Calculated properties

When thermal ALD of NiSi on Ni/Si-terminated NiSi(111) from Ni(iPr-dad)2, then SiH4 (doses: 10 Pa for 2 s then 100 Pa for 10 s, with 5 s purges, iPr-dad: 1,4-diisopropyl-1,4-diazabutadiene) is calculated with a mean-field microkinetic model on RPBE//rev-vdW-DF2 (worse than guessing on published processes) (remark: this model missed its lab check; growth from the precursor alone may be false; the model has no sink for the precursor's carbon, so any that stays limits growth; no growth of NiSi; that may be false, as this functional puts deposition too far uphill), the net areal density of Ni atoms added per cycle at 300 °C is 0.00 atoms/nm² and the net areal density of Si atoms added per cycle at 300 °C is 0.044 atoms/nm².
We ran a mean-field microkinetic model on rev-vdW-DF2 (worse than guessing on published processes) on a three-pulse ALD cycle of NiCp(NO) then NH₃ then H₂ depositing Ni thermally on Ni(111) (doses: 10 Pa for 2 s then 100 Pa for 10 s then 100 Pa for 10 s, with 5 s purges) (remark: this model missed its lab check; may miss an oxide, with no Hubbard U; the model has no sink for the precursor's carbon, so any that stays limits growth; no growth of Ni; that may be false, as this functional puts deposition too far uphill) and found that its net areal density of Ni atoms added per cycle at 100 °C is 0.00 atoms/nm².
When NiSi₂ thermal ALD (Ni(CH2CHCH2)Cp/purge/SiH₂Cl₂/purge) on Si-terminated NiSi₂(111) (doses: 10 Pa for 2 s then 100 Pa for 10 s, with 5 s purges) is calculated with a mean-field microkinetic model on r2SCAN+rVV10//rev-vdW-DF2 (worse than guessing on published processes) (remark: this model missed its lab check; growth from the precursor alone may be false; the model has no sink for the precursor's carbon, so any that stays limits growth; some by-products' volatility is assumed; saturation is unsure, as dense layers rebuild the surface; no growth of NiSi2; that may be false, as this functional puts deposition too far uphill; not yet steady), the net areal density of Ni atoms added per cycle at 100 °C is 0.00 atoms/nm² and the net areal density of Si atoms added per cycle at 100 °C is 0.00 atoms/nm².